Simulation summary

rhombohedral ordered LaP0.5As0.5 (R-3m, No. 166), (11-20) slab, 8.5 Å thick
functional: r²SCAN
electron affinity: 3.0 eV

ordered WS1.4Se0.6, two-dimensional crystal
functional: DFT-LDA
remark: doubtful
electron affinity: 3.8 eV

Rb2HOCl (P21/m), (010) surface, 4.4 Å film
functional: HSE
electron affinity: 1.1 eV

rhombohedral Sn3S4Se2 (R3, No. 146), two-dimensional crystal, 3 layers thick
functional: rVV10
remark: doubtful
electron affinity: 5.4 eV